DFT results

Compound & System & Method & Mean travel of the anions relative to the cations [Å] & Effective charge of an anion over its travel [e] \\
\hline
polar Pca2₁ phase of ZrO$_{2}$ with 3.12 cat.% Ca and compensating vacancies on 1.56% of O sites & film orientation (001), biaxial strain -1%, one Zr$_{31}$CaO$_{63}$ SQS, switching path: uniform, via tetragonal & r2SCAN+rVV10 & 0.545 & -2.02 \\
polar Pca2₁ phase of ZrO$_{2}$ with 3.12 cat.% Y and 3.12 cat.% Ta & zero stress, one Zr$_{30}$YTaO$_{64}$ SQS supercell, coherent switching path through the t-phase & r2SCAN+rVV10 & 0.573 & -1.97 \\
polar Pca2₁ phase of HfO$_{2}$ with 3.12 cat.% Ba and compensating vacancies on 1.56% of O sites & (001) thin film, in-plane biaxial strain -2%, one Hf$_{31}$BaO$_{63}$ quasirandom supercell, homogeneous ferroelectric switching along the Pbcm path in which O²⁻ penetrates the cation planes & r2SCAN+rVV10 & 0.653 & -2.00 \\
polar orthorhombic (Pca21) Hf0.5Zr0.5O2 with Be on 3.12% of the cation sites and compensating vacancies on 1.56% of the O sites & stress-free, one quasi-random Zr16Hf15BeO63 cell, uniform polarization reversal with the polar and spacer layers swapping roles & r2SCAN+rVV10 & 0.502 & -2.01 \\
polar Pca2₁ phase of Hf$_{0.5}$Zr$_{0.5}$O$_{2}$ with 6.25 cat.% Y and compensating vacancies on 1.56% of O sites & film orientation (001), biaxial strain -1%, one Hf$_{15}$Zr$_{15}$Y$_{2}$O$_{63}$ SQS, switching path: uniform, via tetragonal & r2SCAN+rVV10 & 0.544 & -2.00 \\
w-Al$_{0.75}$Sc$_{0.25}$N with 6.25% Si and 2.08% compensating vacancies on the cation sublattice & stress-free, one Al$_{32}$Sc$_{12}$Si$_{3}$N$_{48}$ SQS, homogeneous ferroelectric reversal along the path through the layered-hexagonal nonpolar reference & r2SCAN+rVV10 & 1.080 & -3.01 \\